Calculated properties

When Ca on Al's site next to a vacancy of N in wurtzite AlN (space group P63mc) (net spin 1 μB at charge +1 and 0 μB at charge 0) is calculated with HISS, the mass-weighted displacement ΔQ between the charge states (+1/0) is 3.46 amu^½ Å and the largest displacement of an atom between the charge states (+1/0) is 0.54 Å. When a C-for-O substitution in polar orthorhombic HfO2 (space group Pca2_1) (on the O site with 4 Hf neighbours at a mean 2.18 Å, net spin 0 μB at charge +6 and 1 μB at charge +5, in a metastable form at charge +6) is calculated with DD-r2SCAN (remark: it has rearranged away from the named sites; one charge is never the lowest (negative U); an unsure charge correction; a lower structure may be missing), the mass-weighted displacement ΔQ between the charge states (+6/+5) is 3.19 amu^½ Å and the largest displacement of an atom between the charge states (+6/+5) is 0.28 Å. We ran HISS on P on Si's site in Si2N2O (space group Cmc21) (net spin 1 μB at charge -2 and 0 μB at charge -3, in a metastable form at charge -2) (remark: it has rearranged away from the named sites; one charge is never the lowest (negative U)) and found that its mass-weighted displacement ΔQ between the charge states (-2/-3) is 2.12 amu^½ Å and its largest displacement of an atom between the charge states (-2/-3) is 0.29 Å. We ran DD-r2SCAN on the Ta-H pair (Ta_Hf–H_i) in hafnium zirconium oxide HfZrO4 (space group Pc) (net spin 1 μB at charge -1 and 0 μB at charge -2, in a metastable form at charge -1) and found that its mass-weighted displacement ΔQ between the charge states (-1/-2) is 4.51 amu^½ Å and its largest displacement of an atom between the charge states (-1/-2) is 0.34 Å. When the Fe-N pair (Fe_Ga–N_i) in wurtzite GaN (space group P6_3mc) (net spin 3 μB at charge +1 and 4 μB at charge 0, in a metastable form at charge +1) is calculated with HSE06 (remark: may be a broken-symmetry spin state), the mass-weighted displacement ΔQ between the charge states (+1/0) is 1.46 amu^½ Å and the largest displacement of an atom between the charge states (+1/0) is 0.08 Å. When a N-for-O substitution in bixbyite Y2O3 (net spin 2 μB at charge +3 and 1 μB at charge +2) is calculated with r²SCAN (remark: it has rearranged away from the named sites; one charge is never the lowest (negative U)), the mass-weighted displacement ΔQ between the charge states (+3/+2) is 2.40 amu^½ Å and the largest displacement of an atom between the charge states (+3/+2) is 0.18 Å. We ran r²SCAN on O on N's site next to interstitial H in β-Si3N4 (space group P63/m) (on the N site with 3 Si neighbours at a mean 1.73 Å, net spin 1 μB at charge -1 and 0 μB at charge -2, in a metastable form at charge -2) (remark: one charge is never the lowest (negative U); the pair isn't bound at some charges) and found that its mass-weighted displacement ΔQ between the charge states (-1/-2) is 2.66 amu^½ Å and its largest displacement of an atom between the charge states (-1/-2) is 0.28 Å. We ran DD-r2SCAN on a Zr-for-Sc substitution in C-type Sc2O3 (on the Sc site with 6 O neighbours at a mean 2.12 Å, net spin 0 μB at charge +1 and 1 μB at charge 0) (remark: one charge is never the lowest (negative U)) and found that its mass-weighted displacement ΔQ between the charge states (+1/0) is 2.42 amu^½ Å and its largest displacement of an atom between the charge states (+1/0) is 0.17 Å.